Compound, Symmetry, Case, Theory, Remark, Result
"amorphous Si₃N₄, surface groups: 4.3 NH₂/nm² + 4.3 NH/nm²", -, "reaction N-H* + HfCp2Cl2 → N-Hf(C5H5)2Cl* + HCl (HfCp2Cl2 = dichlorobis(cyclopentadienyl)hafnium) at a full inhibitor layer of acetic acid (bound by AcOH + NH2* → C2H3O2* + NH3; 4.3 per nm²), in-plane cell area 1.16 nm², pressure of the gas 10 Pa", transition-state theory on rev-vdW-DF2//r2SCAN+rVV10, not checked against measurements; a higher saddle may lie on the way; a spectator ligand has slipped on or left its metal; its edge-sharing tetrahedra may be unusually reactive; one patch of a glass that a learned potential made; the slab has a lower form; with estimated vibrations, "log k (base 10, k in s⁻¹) for the surface reaction from the adsorbed state at 250 °C -23.6"
surface reaction COH_ads → CO_ads + H_ads on single-crystal W(110), -, -, optB88-vdW//rev-vdW-DF2, the same calculation in rev-vdW-DF2 missed its lab check, activation barrier relative to the adsorbed reactant 1.03 eV
the reaction CCCHCHCHCHCHO* → CHCHCHCHCHCC* + O* on Cu(111), -, -, rev-vdW-DF2, this method missed its lab check, activation barrier relative to the adsorbed reactant 1.79 eV
rutile tin(IV) oxide, -, "vacancy–H complex (V_Sn–Hᵢ), defect charge of -3", r²SCAN, such values missed their lab check, "O 1s binding energy shift relative to defect-free bulk in the initial-state approximation (single atom 1.5 Å from the defect centre) -0.55 eV; initial-state ΔEB(O 1s), defective minus perfect crystal, for a single atom 2.2 Å from the defect centre (lower signed value of 2 site types there) -2.41 eV; O 1s BE(defective) − BE(pristine), initial state only, 2-atom mean for the higher-valued of 2 kinds of site at 2.2 Å from the defect centre -2.26 eV; O 1s binding energy shift relative to defect-free bulk in the initial-state approximation (single atom 2.3 Å from the defect centre) -2.53 eV; O 1s binding energy shift relative to defect-free bulk in the initial-state approximation (single atom 2.8 Å from the defect centre) -2.67 eV; mean initial-state O 1s binding energy shift of 2 atoms at 3.3 Å from the defect centre, relative to the pristine crystal -0.90 eV"
polar orthorhombic (Pca21) HfO2 with Ce on 6.25% of the cation sites, -, "(001) film at -3% biaxial strain, one quasi-random Hf30Ce2O64 cell, single domain, axis 1 the long one and 3 along the polarization as counted from fluorite", r2SCAN+rVV10, not checked against measurements; functionals disagree widely, piezoelectric modulus e33 -0.61 C m⁻²
HNCO adsorbed on α-cristobalite SiO2(101) with 4.9 single silanols per nm², -, "coverage 0.61 per nm², intact", ωB97M-V//r2SCAN+rVV10, "the same calculation in r2SCAN+rVV10 missed its lab check; at best metastable, as a reacted form is lower in r2SCAN+rVV10", adsorption energy (negative if bound) -0.54 eV
monoclinic HfO2, P21/c, "vacancy of Hf, charge +1, spin 1/2, about C1 symmetry, nucleus: Hf with 7 O at 2.02 to 2.24 Å, 4.22 Å from the atom with the most spin", PBEsol on HSE06 geometries, "a lower, rearranged state exists; the state is in doubt", net spin within the atom's Voronoi cell 0.009 electrons
Si–C bond hydrolysis of the low-k SiCOH model cluster Si(OSiH₃)₃-CH₃ in liquid water, -, "neat H₂O, associative path, 3 added explicit H₂O", DLPNO-CCSD(T)/CBS//B3LYP-D4 plus ωB97M-V/SMD solvation, this method missed its lab check; the change with temperature is unreliable, decadic logarithm of the Eyring–Polanyi rate per bond in s⁻¹ at 80 °C in neat water -21.5; decadic logarithm of the Eyring–Polanyi rate per bond in s⁻¹ at 160 °C in neat water -17.0
amorphous InGaZnO4 (cooled at 3 K/ps), -, "Zn atom (bonded to 4 O; 2.07 Å from the defect) at an O vacancy (charge +2; the missing O was bonded to 1 In, 1 Ga and 2 Zn; nearest metals Zn at 2.1 Å, In at 2.2 Å, Zn at 2.3 Å, Ga at 2.6 Å and Ga at 3.6 Å)", HSE06 on r2SCAN geometries, such values missed their lab check; a learned potential made the glass; includes a lasting rearrangement of the glass, ⁶⁷Zn NQCC (C_Q) -23.3 MHz
"Zn-doped Pd(111) (one substitutional dopant, site 4.5 Å below the surface)", -, -, RPBE on rescaled rev-vdW-DF2 geometries, the same calculation in rev-vdW-DF2 missed its lab check on pure metals, Zn-for-Pd substitution energy vs. solid zinc and palladium -1.47 eV
Mo(110) (clean surface), -, "reaction MoO2Cl2 → MoO2Cl* + Cl* at a full inhibitor layer of aniline (bound by aniline → C6H6N* + ½ H2; 2.6 per nm²), less one molecule per cell,, lateral cell area: 1.54 nm²", optB88-vdW//r2SCAN+rVV10, not checked against measurements, "transition-state energy relative to the separated reactants -5.02 eV; activation barrier relative to the adsorbed state 0.15 eV; reaction energy to the adsorbed products, relative to the separated reactants -5.02 eV"
amorphous oxide of In and Zn in the atomic ratio 5:1, -, "In atom (bonded to 6 O; 3.76 Å from the defect) at interstitial H (charge -1; as a hydroxyl; nearest metals Zn at 2.1 Å, In at 2.5 Å, In at 2.5 Å, In at 2.6 Å and In at 3.2 Å)", LAK on r2SCAN geometries, "such values missed their lab check, which had only other elements; a learned potential made the glass; it may ionize in a larger cell; metals trap two of the electrons, and in HSE06 such forms are almost never as stable as charge +1", nuclear quadrupole interaction constant C_Q(¹¹⁵In) -188 MHz
"Mo_3 on H-terminated Si(100)-(2×1), one H per dimer atom", -, "most stable structure found, including reactions with the surface", rev-vdW-DF2, "the same calculation in r2SCAN+rVV10 missed its lab check; an atom lies within the surface; includes the cost of raising sunken adatoms to the surface; it reacts with the surface, and a lower structure may well be missing", energy gain per atom on clustering of isolated adatoms (positive if clustering is favourable) 1.30 eV
the gas-phase dissociation InCl3(thf)⁺ → InCl2(thf) + Cl⁺, -, thf: tetrahydrofuran, ωB97M-V//ωB97X-D3(BJ), not checked against measurements, dissociation energy at 0 K 7.05 eV
a 4-atom Sb cluster on bare α-Al2O3(0001), -, "lowest form found, unreacted with the surface", rev-vdW-DF2, the same calculation in r2SCAN+rVV10 missed its lab check, "energy gain per atom on clustering of isolated adatoms (positive if clustering is favourable) 1.43 eV; energy required to detach a single atom from the cluster onto the bare surface as an isolated adatom 1.94 eV; cohesive energy per atom of the adsorbed cluster, including its bonding to the surface, vs. free atoms (positive = bound) 2.66 eV; fragmentation energy, N → 2 + 2 atoms, both fragments adsorbed 1.49 eV"
the reaction Co(Cp)* + H* → Co* + CpH* on Si-terminated CoSi2(111), -, -, rev-vdW-DF2, this method puts whole depositions too far uphill, reaction energy at infinite separation of the adsorbed species 0.98 eV
reaction Rh(MeCp)(chd)(g) + 9/4 (CH3)3CNH2(g) → Rh(s) + 75/8 C2H4(g) + 9/4 HCN(g), -, "chd: 1,3-cyclohexadiene", rev-vdW-DF2, "this method missed its lab check, putting depositions too far uphill", "electronic reaction energy ΔEr 10.37 eV; ΔG_rxn (200 °C, each gas at 1 bar) 2.79 eV; ΔG_rxn (300 °C, each gas at 1 bar) 1.39 eV; ΔG_rxn (400 °C, each gas at 1 bar) 0.01 eV"
zinc-blende GaAs, F-43m, "Pd on Ga's site, in the growth that favours it most, with chemical potentials relative to the elements of -0.62 eV for Pd and -0.7 eV for Ga", r2SCAN with HSE06 band edges, a lower state may be missing; not checked against measurements, formation energy in the 0 charge state with the Fermi level at the valence band maximum 1.69 eV; formation energy in the -1 charge state with the Fermi level at the valence band maximum 2.40 eV; formation energy with the Fermi level at midgap 1.69 eV
gas-phase reaction Hf(NMe2)3(O2CH) → HfH(NMe2)3 + CO2, -, -, r2SCAN-D4//PBE0-D3(BJ), not checked against measurements; the saddle lies below the separated products, enthalpy of activation at 298 K (one step) 172.2 kJ/mol
single gas-phase pair of neutral Tl and Pb atoms, -, lowest-energy electronic solution found, scalar-relativistic r2SCAN, -, ΔE from the lowest to the next-lowest electronic configuration found at R = 2.4 Å 0.60 eV; ΔE from the lowest to the next-lowest electronic configuration found at R = 2.6 Å 0.95 eV
alpha-AlF₃(112̄0), -, lateral cell area of 1.39 nm², r2SCAN+rVV10, -, VBM position of the slab on the absolute vacuum scale -10.54 eV; absolute conduction band edge energy of the slab (vacuum scale) -3.43 eV
the aqueous cleavage of the Si-H bond of Si(GeH3)(SiH3)(OH)-H (a cluster model of SiGe) by OH⁻, -, "3 further explicit waters, etchant at 1 mol/L, associative path", PBE0-D3(BJ)/SMD//B3LYP-D4, this method missed its lab check; the change with temperature is unreliable, log10 of the Eyring rate constant per bond (s⁻¹) at 80 °C and 1 M etchant 4.8
abstraction reaction CuI(g) + CH₃(g) → Cu(g) + CH₃I(g), -, -, transition-state theory with Eckart tunneling on PW6B95-D3(BJ)//ωB97X-D3(BJ), not checked against measurements, log10(k∞/cm³ molecule⁻¹ s⁻¹) at 100 °C -15.3; log10(k∞/cm³ molecule⁻¹ s⁻¹) at 200 °C -14.5; log10(k∞/cm³ molecule⁻¹ s⁻¹) at 300 °C -14.1; log10(k∞/cm³ molecule⁻¹ s⁻¹) at 400 °C -13.8
the aqueous equilibrium [Y(H2O)8]³⁺ + F⁻ ⇌ [YF(H2O)7]²⁺ + H2O, -, -, PBE0-D3(BJ)/SMD//B3LYP-D4 with 12 explicit outer waters, the same calculation in ωB97M-V/SMD missed its lab check; the method's mean absolute error on like measurements is 2.2 log units, base-10 logarithm of the binding constant K at 25 °C 4.3